Relaxed structures from a DFT study of the aqueous oxidation of the Si-Si bond of SiH2(SiH3)-SiH3 (a cluster model of silicon) by HO2⁻; no further explicit waters, multistep oxidation

They can include metastable forms and fragments. Learned potentials proposed many of the starting structures.

The reactants' complex (9 H, 2 O and 3 Si atoms, charge -1, singlet), relaxed in B3LYP-D4 in a continuum of water:
14
pbc="F F F"
Si 1.213 1.572 -0.696
Si -0.541 1.106 0.791
Si -0.328 -1.062 1.662
O -0.367 -2.034 -2.443
O -1.523 -1.111 -2.325
H 2.501 1.606 0.048
H 1.307 0.525 -1.746
H 1.02 2.891 -1.356
H -1.852 1.253 0.104
H -0.501 2.087 1.913
H 0.893 -1.149 2.508
H -1.504 -1.433 2.493
H -0.198 -2.055 0.563
H -0.119 -2.196 -1.518

The products' complex (9 H, 2 O and 3 Si atoms, charge -1, singlet), relaxed in B3LYP-D4 in a continuum of water:
14
pbc="F F F"
Si 0.829 -0.144 -1.763
Si 1.966 -0.514 0.277
Si -2.158 0.692 1
O 0.974 -0.953 1.466
O -1.459 -0.785 1.02
H 1.773 0.219 -2.861
H 0.081 -1.351 -2.217
H -0.164 0.965 -1.668
H 2.73 0.747 0.564
H 3.027 -1.535 -0.017
H -3.096 0.861 2.146
H -1.141 1.776 1.077
H -2.948 0.879 -0.248
H -0.413 -0.857 1.224

An intermediate (9 H, 2 O and 3 Si atoms, charge -1, singlet), relaxed in B3LYP-D4 in a continuum of water:
14
pbc="F F F"
Si -0.008 2.053 -0.934
Si -0.595 0.054 0.182
Si 0.41 -1.938 -0.545
O 0.765 -0.446 2.555
O 0.724 0.509 1.443
H -1.147 3.02 -0.879
H 1.201 2.821 -0.512
H 0.18 1.737 -2.383
H -1.717 -0.143 -0.916
H -1.596 -0.054 1.302
H 1.709 -2.32 0.088
H -0.497 -3.114 -0.367
H 0.673 -1.859 -2.014
H -0.103 -0.319 2.98

An intermediate (9 H, 2 O and 3 Si atoms, charge -1, singlet), relaxed in B3LYP-D4 in a continuum of water:
14
pbc="F F F"
Si 0.961 -1.671 -1.541
Si 1.356 -0.101 0.158
Si -0.747 0.374 1.157
O -1.811 2.839 0.437
O -0.602 2.02 0.27
H 2.201 -2.299 -2.081
H 0.088 -2.774 -1.049
H 0.258 -1.031 -2.688
H 2.179 0.988 -0.451
H 2.234 -0.774 1.163
H -0.704 -1.071 1.774
H -0.891 1.042 2.492
H -2.045 0.109 0.44
H -2.475 2.349 -0.081
